Q: What does r2SCAN with HSE06 band edges give for Zn-site Co in triclinic FO3TaZn in P-1, triclinic (remark: further charges may be stable)?
A: The number of unpaired electrons in the +3 charge state is 4, the number of unpaired electrons in the +2 charge state is 3, the number of unpaired electrons in the +1 charge state is 4, the number of unpaired electrons in the 0 charge state is 3, the number of unpaired electrons in the -1 charge state is 2 and the number of unpaired electrons in the -2 charge state is 1.